First-principles data

At the r²SCAN+rVV10 level, rhombohedral RbCrTe₂ in R3m, no. 160 (remark: the magnetic order is undecided) shows a maximum local magnetic moment of 3.24 μ_B, a magnetization of 0.29 T and an energy of the lowest non-ferromagnetic order relative to the ferromagnetic state of 0.0 meV per magnetic atom.
At the DFT-PBE level, monoclinic PbSn₂IF₅ in Cm, no. 8 shows a density of 5.42 g/cm³, a ΔE vs. competing phases of 12 meV/atom and an atomisation energy per atom of 3.83 eV per atom.
At the optB86b-vdW level, Li2AgI3 in P-3m1 shows an enthalpy of formation of -0.88 eV per atom.
According to DFT (r2SCAN), zircon-type TiSiO₄ has a calculated bandgap energy of 3.11 eV.
At the DFT (r2SCAN) level, L12 Fe₃Ni shows a maximum local magnetic moment of 2.94 μ_B, a magnetization of 2.29 T, a spin polarization ratio at the Fermi energy (absolute value) of 74 % and an energy of the lowest non-ferromagnetic order relative to the ferromagnetic state of 110 meV per magnetic atom.
At the r²SCAN+rVV10 level, orthorhombic Tl₂PbO₂ in Pnma, no. 62 shows a shear modulus of 15 GPa and an E-modulus of 39 GPa.
According to r²SCAN+rVV10, monoclinic EuSO₄ in P2₁/m, no. 11 has a density of 5.44 g/cm³, a ΔE vs. competing phases of 36 meV/atom and an atomisation energy per atom of 5.19 eV per atom. In the lab, EuSO4 (BaSO4 type, Pnma) shows a density of 5.38 g/cm³ (X-ray diffraction).
At the r²SCAN+U level, monoclinic Sr₂HoWO₆ in C2/m, no. 12 shows a density of 7.40 g/cm³ and a ΔE vs. competing phases of 12 meV/atom.
At the DFT (r2SCAN) level, half-Heusler ZrRhSb shows a mean atomic volume of 20.8 Å³/atom.
According to DFT (r2SCAN), triclinic Re₃PS₃ in P1̄, no. 2 has a magnetization M of 0.00 Bohr magnetons per atom.
According to DFT (r2SCAN), hexagonal Zr₂CuC in P6₃/mmc, no. 194 has a mean atomic volume of 15.9 Å³/atom.
At the DFT (r2SCAN) level, rhombohedral Lu₂Ni₉Zn₈ in R3̄m, no. 166 shows a magnetization M of 0.00 Bohr magnetons per atom.